Calculated properties

[r2SCAN meta-GGA] P-4m2 InAlP₂ with 6.8×10²⁰ Si atoms/cm³ occupying 6.25% of the In positions, long-range-ordered alloy, regularly spaced neutral dopants, constrained to the pristine r2SCAN cell, no SO coupling (remark: not checked against measurements): Fermi energy measured from the bottom of the conduction band for rigid filling of the undoped host bands with as many electrons = 0.264 eV, N(E_F) of the undoped host with rigid bands filled to the same electron concentration = 4.8e+21 per eV per cm³
[r2SCAN meta-GGA] zircon-type ZrSiO₄, Pb_{Zr} defect: number of unpaired spins in charge state 0 = 0.0, number of unpaired spins in charge state -1 = 1, number of unpaired spins in charge state -2 = 0.0, Pb site-projected magnetic moment inside the PAW augmentation sphere, defect charge -1 = 0.38 μB
[HSE06 hybrid DFT] HZO [P2₁], Re_{Hf} defect, ordered alloy (remark: a further charge may be stable): highest stable charge state = 3 e, lowest stable net charge = -5 e
[ωB97X-D3(BJ)] first-order saddle point on the gas-phase ligand-exchange pathway from RuOF₄ + BCl₃ to RuOClF₃ + BCl₂F, on the S = 0 spin surface: absolute frequency of the imaginary mode = 156 1/cm, Hirshfeld fragment charge (first reactant) = 0.11 e